We ran rev-vdW-DF2//r²SCAN+rVV10 on the reaction O-H* + SiPh(OMe)3 → O-SiPh(OMe)2* + MeOH (first ligand exchange) on α-phase Al2O3(0001) surface after hydroxylation, with an areal density of bridging OH of 15.3 nm⁻² (1.37 nm² supercell) (remark: not checked against measurements) and found that its adsorption energy before reaction (negative if bound) is -1.01 eV, its reaction energy (from the separated reactants to the separated products) is -0.45 eV, its reaction energy (from the separated reactants to the separated products, at the best site found) is -0.63 eV, its reaction energy (from the separated reactants to the adsorbed products, before desorption) is -1.19 eV and its desorption energy of the gaseous product is 0.74 eV.
When the reaction SiH4(g) + H* → SiH3* + H2(g) (exchange with a surface group; the molecule's Si atom gives one of its own H atoms to the leaving group, and takes the surface's) at a surface C atom at a step's edge on H-covered 4H-SiC(0001) with bilayer steps (2.62 nm² cell) is calculated with ωB97M-V//r²SCAN+rVV10 with a CCSD(T) cluster correction (remark: not checked against measurements), the adsorption energy before reaction (negative if bound) is -0.25 eV, the reaction energy (from the separated reactants to the separated products) is 0.33 eV, the reaction energy (from the separated reactants to the adsorbed products, before desorption) is 0.29 eV and the desorption energy of the gaseous product is 0.03 eV.